Calculated properties

atomic B adsorbed on Ru(0001) precovered with 23.9 B per nm², 1.59 nm² cell by rev-vdW-DF2 (remark: the search may have missed a lower arrangement of the layer) => minimum B(ads)-B(surf) bond distance 1.72 Å, nearest-neighbour B_ads–Ru_surf distance 2.08 Å
clean rutile TiO2(110), ordered monolayer of the phosphonic acid C2H7O3P (R-PO(OH)2 → RPO3H* + H*, R = ethyl, H* on a surface anion) by optB88-vdW on rev-vdW-DF2 geometries (remark: not checked against measurements; sensitive to the slab's thickness; a small difference, which magnifies errors; at one density or more, protons moved, so the layer isn't quite the equation's product) => ΔE_rxn per additional molecule for a coverage change from 2.61 to 3.49 nm⁻² (exothermic if negative) -2.1 eV
interstitial oxygen near the interface between amorphous Al2O3 and the underlying amorphous In3GaZn2O8, located 1.4 Å from interface 2 within a-Al2O3, at q = +2 bonded to 1 Al + 2 O, at q = -2 bonded to 3 Al + 1 In by TASK (remark: one site in one model; includes a wider rearrangement of the stack; the same calculation in HSE06 missed its lab check) => defect effective U parameter centered on charge state -1 -0.27 eV
F on O's site in a stack of amorphous Al2O3 between Ru(0001) electrodes, 4.3 Å from the electrode's outer plane at interface 1, in the amorphous Al2O3, at a site bonded to 3 Al, 10.5×10¹³ per cm² by HSE06 (remark: one site in one model; another charge is nearly as low; run without spin) => change in the electrode's Bader electron count caused by the defect 0.49, nearest-neighbor distance of the F atom, to Al 1.850 Å, Bader effective charge of the F atom (negative = electrons gained) -0.92 e
P on Si's site near the interface of SiO2 on Si(001) (model 3), within a-SiO2, 1.5 Å beyond interface 2, first shell of 4 O by TASK (remark: one site in one model; includes a wider rearrangement of the stack; not converged with the cell's size; the same calculation in HSE06 missed its lab check) => defect effective U parameter centered on charge state 0 -0.11 eV
bixbyite indium oxide, Ca_In, In site in a shell of 6 O, mean radius 2.18 Å, charge states +1 and 0 with net moments of 2 μB and 1 μB respectively by DD-r2SCAN (remark: the same atoms are lower as another defect; the host also self-traps holes; such values missed their lab check) => vertical hole photoionization energy of the defect in charge state +1 2.23 eV
the reaction SiH3Cl* → SiH2Cl* + H* on Si-terminated PtSi(011) (axes b < a < c) precovered with 3.8 CH3 per nm², 1.58 nm² cell by harmonic transition-state theory on RPBE//rev-vdW-DF2 => log10 of the reverse reaction rate per site in s⁻¹ at unit coverages and 300 °C 1.0
amorphous Ga-Zn-O with Ga:Zn = 5:1, O atom (bonded to 1 Ga and 2 Zn; 3.99 Å from the defect) at interstitial H (charge +1; as a hydroxyl; nearest metals Ga at 2.4 Å, Ga at 2.5 Å, Ga at 2.5 Å, Zn at 3.0 Å and Ga at 3.1 Å) by LAK on r2SCAN geometries (remark: such values missed their lab check; a learned potential made the glass) => ¹⁷O QCC (C_Q) 4.44 MHz